{"compound": "F on O's site in amorphous InGaZnO4 (cooled at 3 K/ps)", "system": "charge +1, as a fluoride ion, with F bonded to Ga at 1.98 Å, Ga at 2.15 Å", "method": "r2SCAN", "remark": "a learned potential made the glass", "highest harmonic wavenumber of the defect's atoms, with the host held [cm-1]": 351, "Bader charge of that F [e]": -0.80}